Computed values

We ran RPBE ΔSCF on r2SCAN+rVV10 geometries on a surface Cu atom (bonded to 9 Cu, and to C of the adsorbate; 0.1 Å above the adsorbate-free surface's top heavy atom; one of 5 alike) beside the adsorbed product of the step ZnEt* → Zn* + Et* (earlier: ZnEt2 dissociates at its bond to Et) on bare (111)-oriented copper surface (adsorbate coverage of 1.14 per nm²) (remark: its lab check passed, but had no case like this; the product may have lower forms) and found that its core-level Cu 2p3/2 binding energy (from the Fermi level, calibrated to one measured line) is 932.65 eV and its core-level Cu 2p3/2 binding-energy shift (relative to the substrate's own line) is -0.16 eV.